Computed values

Crystal, Space group, System, Theory, Result
InGaNAs, R3m, "biaxial ε∥ = -3%, (0001) plane", MACE-MPA-0 (machine-learned potential), E(ε) − E(0) 17.30 meV/atom; mean in-plane normal stress in the tension-positive convention -4.758 GPa
Sn3SeTe2, P-3m1, "biaxial ε∥ = +2.4%, (0001) plane", r²SCAN, E(ε) − E(0) 7.487 meV/atom; mean in-plane normal stress in the tension-positive convention 1.607 GPa
sphalerite (zinc monosulfide), -, "ε_biax = +1% in the (001) plane, all other strains zero", PBEsol, E(ε) − E(0) 1.513 meV/atom; mean in-plane normal stress in the tension-positive convention 1.659 GPa
AlBNP, P-6m2, -3% [11-20] uniaxial strain, PET-MAD-S 1.6+D3(BJ) (machine-learned potential), "E(ε) − E(0) 16.86 meV/atom; σ (uniaxial, tension positive) -12.66 GPa"
CoPtCu6, P-6m2, -1.5% biaxial strain in the (0001) plane, MACE-MPA-0 (machine-learned potential), E(ε) − E(0) 5.467 meV/atom; mean in-plane normal stress in the tension-positive convention -4.888 GPa
VTiCN, P4/mmm, [001]–[110] shear strain: +2.4%, GFN1-xTB (tight binding), E(ε) − E(0) 1.906 meV/atom; τ 2.861 GPa
Sr2TiNbO6, I4/m, "+3% biaxial strain in the (001) plane, other dimensions held", MACE-MPA-0 (machine-learned potential), E(ε) − E(0) 24.73 meV/atom; mean in-plane normal stress in the tension-positive convention 9.545 GPa
PbSn4Te5, I4/mmm, "biaxial ε∥ = +2%, (100) plane", rSCAN, E(ε) − E(0) 6.879 meV/atom; mean in-plane normal stress in the tension-positive convention 1.624 GPa
FePt2Ni4, R-3m, -2.4% biaxial strain in the (0001) plane, PET-OMat-S (machine-learned potential), E(ε) − E(0) 24.04 meV/atom; mean in-plane normal stress in the tension-positive convention -13.42 GPa
hexagonal lanthanum sesquioxide, -, "biaxial ε∥ = -2.4%, (0001) plane", MS2, E(ε) − E(0) 14.85 meV/atom; mean in-plane normal stress in the tension-positive convention -6.165 GPa
LaBiAl2O6, R32, "biaxial ε∥ = -1.5%, (0001) plane", PET-OMAD-S (machine-learned potential), E(ε) − E(0) 6.849 meV/atom; mean in-plane normal stress in the tension-positive convention -6.697 GPa
Be3CdO4, Pm, "ε_biax = +3% in the (001) plane, all other strains zero", PBEsol, E(ε) − E(0) 17.61 meV/atom; mean in-plane normal stress in the tension-positive convention 9.695 GPa
yttrium orthoniobate, P2_1/c, -1.2% [001] uniaxial strain, PBE, "E(ε) − E(0) 0.935 meV/atom; σ (uniaxial, tension positive) -1.721 GPa"
Sn2Ge3SiN8, Pm, "biaxial ε∥ = +1%, (001) plane", PET-MAD-S 1.6 (machine-learned potential), E(ε) − E(0) 2.238 meV/atom; mean in-plane normal stress in the tension-positive convention 2.721 GPa
hexagonal boron nitride, -, "biaxial ε∥ = +1%, (0001) plane", r2SCAN+rVV10, E(ε) − E(0) 5.681 meV/atom; mean in-plane normal stress in the tension-positive convention 10.77 GPa
AgCuCl2, P3m1, "biaxial ε∥ = -1.2%, (0001) plane", PBE, E(ε) − E(0) 0.842 meV/atom; mean in-plane normal stress in the tension-positive convention -0.412 GPa
Ta2Nb2VMoN6, P-6, +1% [0001] uniaxial strain, PET-OMAD-S (machine-learned potential), "E(ε) − E(0) 1.663 meV/atom; σ (uniaxial, tension positive) 5.011 GPa"
ordered InSe0.5S0.5, Pm, -3% [100] uniaxial strain, MACE-MPA-0+D3(BJ) (machine-learned potential), "E(ε) − E(0) 5.083 meV/atom; σ (uniaxial, tension positive) -1.844 GPa"
WMoS2Te2, P-6m2, "biaxial ε∥ = +1.6%, (10-10) plane", rev-vdW-DF2, E(ε) − E(0) 3.298 meV/atom; mean in-plane normal stress in the tension-positive convention 1.553 GPa
SnSe2, -, "sheet, +2.4% biaxial strain in its plane", SevenNet-0+D3(BJ) (machine-learned potential), E(ε) − E(0) 8.405 meV/atom; mean normal membrane stress (tension positive) 1.261 N/m
ZrNb2MoN4, P2/m, -1.6% uniaxial strain along [010], MACE-MPA-0 (machine-learned potential), "E(ε) − E(0) 3.569 meV/atom; σ (uniaxial, tension positive) -6.566 GPa"
bismuth tungsten oxide, Aea2, -0.8% [001] uniaxial strain, SevenNet-0 (machine-learned potential), "E(ε) − E(0) 0.360 meV/atom; σ (uniaxial, tension positive) -1.009 GPa"
HfZrTiSe6, -, "sheet, -0.75% biaxial strain in its plane", WC, E(ε) − E(0) 1.728 meV/atom; mean normal membrane stress (tension positive) -0.481 N/m
CoNi3B2, C2, "biaxial ε∥ = -3.6%, (100) plane", MACE-MPA-0 (machine-learned potential), E(ε) − E(0) 26.90 meV/atom; mean in-plane normal stress in the tension-positive convention -13.71 GPa
C40 vanadium disilicide, P6_422, "biaxial ε∥ = -1.5%, (10-10) plane", PET-OMat-S (machine-learned potential), E(ε) − E(0) 8.233 meV/atom; mean in-plane normal stress in the tension-positive convention -6.968 GPa
Cd2HgZnS4, P3m1, "ε = -3% along [11-20], all other strain components zero", PBEsol, "E(ε) − E(0) 6.401 meV/atom; σ (uniaxial, tension positive) -2.697 GPa"
ordered Ge0.5Si2.5N4, I-4, "biaxial ε∥ = +2%, (001) plane", PBEsol, E(ε) − E(0) 8.271 meV/atom; mean in-plane normal stress in the tension-positive convention 6.790 GPa
In2GaAl2Sb5, Cm, -1.5% biaxial strain in the (001) plane, PET-MAD-S 1.6 (machine-learned potential), E(ε) − E(0) 3.288 meV/atom; mean in-plane normal stress in the tension-positive convention -1.159 GPa
ordered Sc0.5Al0.5N, C2/m, "biaxial ε∥ = -1.6%, (010) plane", CHGNet 0.3.0 (machine-learned potential), E(ε) − E(0) 6.017 meV/atom; mean in-plane normal stress in the tension-positive convention -5.972 GPa
GdCo2Si2, I4/mmm, +2.4% [001] uniaxial strain, MACE-MPA-0 (machine-learned potential), "E(ε) − E(0) 3.548 meV/atom; σ (uniaxial, tension positive) 3.219 GPa"
TlScF4, P4/mmm, +3% [001] uniaxial strain, LDA, "E(ε) − E(0) 3.194 meV/atom; σ (uniaxial, tension positive) 2.405 GPa"
GeSi2O6, C2, "ε = +3% along [100], all other strain components zero", PET-OMat-S (machine-learned potential), "E(ε) − E(0) 2.933 meV/atom; σ (uniaxial, tension positive) 2.318 GPa"